First-principles data

Within DFT (PBEsol), the (110) facet of tetragonal Pb4SnS5 (I4/m) (film 19.7 angstroms in thickness) is found to have an E_vac − E_CBM of 3.7 eV.